Calculated properties

monoclinic InAl5N4P2 (Cm), Fe_Al defect (site 3 of 5), 1 in 15 | r2SCAN meta-GGA (remark: doubtful: it includes the strain energy of another functional's geometry) | ΔE_sub: 1.9 eV
rhombohedral Ta2CSb2 (R-3m), W_Ta defect, 1 in 14 | PET-OMat-S (machine-learned potential) (remark: doubtful: it includes the strain energy of another functional's geometry) | ΔE_sub: 1.2 eV
triclinic Sc3Te4 (P-1), I_Te defect (4-fold site), 1 in 20 | HSE06 hybrid DFT (remark: doubtful: it includes the strain energy of another functional's geometry) | ΔE_sub: 0.6 eV
tetragonal platinum(II) sulfide (PtS) (P4_2/m), Ir_Pt defect (site 1 of 3), 1 in 16 | PET-OMat-S (machine-learned potential) | ΔE_sub: 1.2 eV
B11 TiAu (P4/nmm), Sn substituting for Ti, 1 in 16 | DFT (PBEsol) | ΔE_sub: 0.6 eV
hexagonal ZrNi6Si4 (P-6m2), Ga_Si defect (6-fold site), 1 in 12 | PET-MAD-S 1.6 (machine-learned potential) | ΔE_sub: 0.6 eV
orthorhombic ScPtGa (Pnma), Zr_Sc defect, 1 in 8 | WC (remark: doubtful: it includes the strain energy of another functional's geometry) | ΔE_sub: 0.4 eV
In3Ga3As2Sb4 (Pmm2), Cd substituting for Ga (site 1 of 3), 1 in 6 | TPSS (remark: doubtful: it includes the strain energy of another functional's geometry) | ΔE_sub: 0.7 eV